Simulation summary

formula & symmetry & system & theory & atomic volume [A^3/atom] \\
\hline
GaInS3 & Cmc21 & - & optB88-vdW & 22.9 \\
AgAlHg2Te4 & I-42m & under an applied pressure of 1.5 GPa & r²SCAN0 & 31.5 \\